Simulation summary

formula	system	method	remark	solute segregation energy, referenced to a substitutional site in bulk NiAl (negative values favour segregation) [eV]
zirconium atom replacing aluminum at the Σ3 [1-10](111) symmetric tilt grain boundary in NiAl of CsCl type	on an Al site at a distance of 1.8 Å from the grain boundary plane, 1 solute atom per 0.57 nm² of boundary	r²SCAN	not checked against measurements	-0.92